Computed values

formula, symmetry, system, functional, remark, result
tetragonal MgNi2Si2, I4/mmm, -, HSE06 hybrid DFT, doubtful: it includes the strain energy of another functional's geometry, formation energy -0.4 eV/atom
rhombohedral Pb3MgS2Se2, R-3m, -, DFT-LDA, -, volume 24 Å³ per atom
chalcopyrite magnesium silicon nitride, -, -, MACE-MPA-0 (machine-learned potential), -, volume 11 Å³ per atom
rhombohedral MgZnO2, R-3m, +0.8% strain applied along the [0001] axis, rigid-ion Morse (force field), -, elastic strain energy 0.526 meV atom⁻¹; σ_uniaxial (tensile > 0) 2.274 GPa